{"compound": "CuHfGeSi (101)", "space_group": "#129", "system": "10.3 Å film", "method": "LDA", "remark": "doubtful: it includes the strain energy of another functional's geometry", "surface energy [J/m2]": 2.03}
{"compound": "Y8Ge3PS4", "space_group": "#166", "system": "neutral S-site vacancy (V_S) (site 1 of 2), 32-atom cell", "method": "HSE06", "density of states within about 0.4 eV of the Fermi level [states/eV per atom]": 0.194}
{"compound": "CrSnAgSe3", "space_group": "#63", "method": "r²SCAN", "volume [Å³/atom]": 23.7}
{"compound": "CuLaSrSe3 (010)", "space_group": "#11", "system": "4.1 Å film", "method": "r²SCAN", "ionization energy [eV]": 4.89}
{"compound": "Zn5Mg3S5Se3", "space_group": "#6", "system": "P substitutional on Se (P_Se) (site 3 of 3), 1 in 6", "method": "PBEsol", "substitution energy [eV]": 2.12}
{"compound": "SrCa2Mg2Ga2", "space_group": "R-3m", "system": "(11-20) surface, 4.8 Å film", "method": "r2SCAN+SOC", "density of states within about 0.2 eV of the Fermi level [states/eV per atom]": 0.739}
{"compound": "Ba4PoI4 (110)", "space_group": "#12", "system": "9.2 Å film", "method": "HSE06", "electron affinity [eV]": 2.36}
{"compound": "PdCoY2C", "space_group": "#12", "method": "r²SCAN", "volume [Å³/atom]": 17.6}
{"compound": "Pt2IrB2", "space_group": "#12", "method": "PET-OMat-S (machine-learned potential)", "remark": "without LO-TO splitting", "highest zone-center phonon frequency [cm-1]": 667}
{"compound": "Pd3MgP", "space_group": "#2", "system": "neutral Pd-on-P antisite defect (Pd_P), 30-atom cell, from the pure elements", "method": "r²SCAN", "formation energy [eV]": 1.83}
{"compound": "K3NaFeCl6", "space_group": "R-3c", "system": "Rb substituting for K, 1 in 12", "method": "HSE06", "net spin moment of the cell [μB]": 16, "largest spin moment on one atom [μB]": 3.693}
{"compound": "VP2O7", "space_group": "#15", "system": "Ta substitutional on vanadium (Ta_V), 1 in 4", "method": "r2SCANh", "remark": "doubtful: the k-mesh, or the interpolation on it, may be too coarse", "calculated gap between filled and empty levels [eV]": 0.147}
{"compound": "AgNb2F12", "system": "O substitutional on F (O_F) (site 3 of 6) in a sheet, 1 in 24", "method": "SevenNet-l3i5 (machine-learned potential)", "substitution energy [eV]": 2.97}
{"compound": "Ni4SrP2", "space_group": "#65", "method": "WC", "remark": "doubtful: it includes the strain energy of another functional's geometry", "formation energy [eV/atom]": -0.64}
{"compound": "TaNi", "space_group": "P4/nmm", "system": "Mo substituting for Ta, 1 in 16", "method": "r2SCAN+SOC", "density of states within about 0.4 eV of the Fermi level [states/eV per atom]": 0.546}
{"compound": "GaInSb2", "space_group": "#21", "system": "Zn substitutional on In (Zn_In) (site 2 of 2), 1 in 9", "method": "PBEsol", "density of states within about 0.4 eV of the Fermi level [states/eV per atom]": 0.420}
{"compound": "Ga5Co2La (100)", "space_group": "#71", "system": "7.9 Å film", "method": "r2SCAN+rVV10", "density of states within about 0.2 eV of the Fermi level [states/eV per atom]": 0.731}
{"compound": "Rh5NbMg4 (110)", "space_group": "#123", "system": "8.8 Å film", "method": "r2SCAN+D3(BJ)", "work function [eV]": 4.37}
{"compound": "AgYSSe", "space_group": "#4", "method": "r²SCAN", "shear modulus (Hill average) [GPa]": 30.34, "Young's modulus (Hill average) [GPa]": 78.85, "Poisson's ratio (Hill average)": 0.299, "longitudinal speed of sound in a polycrystal [km/s]": 4.387, "transverse speed of sound in a polycrystal [km/s]": 2.348, "elastic Debye temperature [K]": 273.7}
{"compound": "Cu2Pt9W", "space_group": "#123", "system": "neutral Pt-site vacancy (V_Pt) (site 1 of 4), 48-atom cell, from the pure elements", "method": "r2SCAN+SOC", "remark": "doubtful: it includes the strain energy of another functional's geometry", "formation energy [eV]": 1.16}
{"compound": "AuMoV2 (100)", "space_group": "#129", "system": "9.2 Å film", "method": "HSE06", "density of states within about 0.2 eV of the Fermi level [states/eV per atom]": 0.562}
{"compound": "La2SiO5", "space_group": "#14", "system": "Fe substitutional on Si (Fe_Si), 1 in 4", "method": "r2SCAN+rVV10", "remark": "doubtful: it includes the strain energy of another functional's geometry", "substitution energy [eV]": 5.77}
{"compound": "Ga3Zn3Hf", "space_group": "#166", "system": "Cd substitutional on Ga (Cd_Ga), 1 in 12", "method": "PET-MAD-S 1.6 (machine-learned potential)", "substitution energy [eV]": 0.75}
{"compound": "Ga2AuRh4Fe", "space_group": "#123", "system": "neutral Fe-on-Ga antisite defect (Fe_Ga) (next to 4 Fe and 8 Rh), 32-atom cell", "method": "r²SCAN", "remark": "doubtful: it relaxed to a cell whose proportions differ from the given one's by over 8%", "density of states within about 0.4 eV of the Fermi level [states/eV per atom]": 0.477, "spin polarisation near the Fermi level [%]": -31.71, "net spin moment of the cell [μB]": 24.96, "largest spin moment on one atom [μB]": 3.454}